Simulation summary

Within HSE06 on r2SCAN geometries, an O atom (bonded to 1 Ga and 3 Zn; 3.64 Å from the defect) at an O vacancy holding one H (charge +1; as H on metal; the missing O was bonded to 1 Ga and 2 Zn; nearest metals Zn at 2.1 Å, Ga at 2.2 Å, Zn at 2.5 Å, Zn at 3.3 Å and Ga at 3.8 Å) in low-density amorphous structure of InGaZnO₄ at 5.53 grams per cubic centimetre (remark: such values missed their lab check; a learned potential made the glass; includes a lasting rearrangement of the glass) is found to have a ¹⁷O QCC (C_Q) of 2.16 MHz.